binary-encounter-Bethe (BEB) theory on G0W0 levels//ωB97X-D3(BJ) run on gaseous MoCl4(OH), name: tetrachloro(hydroxo)molybdenum (remark: not checked against measurements) finished: electron-impact TICS at 10 eV = 0.0270 Å², electron-impact TICS at 12 eV = 0.390 Å², electron-impact TICS at 15 eV = 2.84 Å², electron-impact TICS at 20 eV = 7.81 Å², electron-impact TICS at 30 eV = 14.3 Å², electron-impact TICS at 50 eV = 19.4 Å²
binary-encounter-Bethe (BEB) theory on Hartree-Fock orbitals with an ωB97M-V threshold run on gaseous SnF(NH2), name: amidofluorotin (remark: not checked against measurements) finished: electron-impact TICS at 10 eV = 0.0170 Å², electron-impact TICS at 12 eV = 0.585 Å², electron-impact TICS at 15 eV = 1.40 Å²
binary-encounter-Bethe (BEB) theory on G0W0 levels//ωB97X-D3(BJ) run on gaseous InH3(NCMe), name: (acetonitrile)trihydridoindium (remark: not checked against measurements) finished: electron-impact TICS at 10 eV = 0.161 Å², electron-impact TICS at 12 eV = 0.955 Å², electron-impact TICS at 15 eV = 2.31 Å², electron-impact TICS at 20 eV = 4.79 Å², electron-impact TICS at 30 eV = 8.46 Å², electron-impact TICS at 50 eV = 11.6 Å²
binary-encounter-Bethe (BEB) theory on G0W0 levels//ωB97X-D3(BJ) run on gaseous InMe(hfac), name: (hexafluoroacetylacetonato)(methyl)indium (remark: not checked against measurements) finished: electron-impact TICS at 10 eV = 0.242 Å², electron-impact TICS at 12 eV = 0.845 Å², electron-impact TICS at 15 eV = 2.14 Å², electron-impact TICS at 20 eV = 5.99 Å², electron-impact TICS at 30 eV = 13.5 Å², electron-impact TICS at 50 eV = 21.5 Å²
binary-encounter-Bethe (BEB) theory on Hartree-Fock orbitals with an ωB97M-V threshold run on gaseous Hf(OMe)4(thf), name: tetramethoxo(tetrahydrofuran)hafnium (remark: not checked against measurements) finished: electron-impact TICS at 10 eV = 0.167 Å², electron-impact TICS at 12 eV = 0.804 Å², electron-impact TICS at 15 eV = 3.23 Å², electron-impact TICS at 20 eV = 9.42 Å², electron-impact TICS at 30 eV = 19.8 Å², electron-impact TICS at 50 eV = 29.3 Å²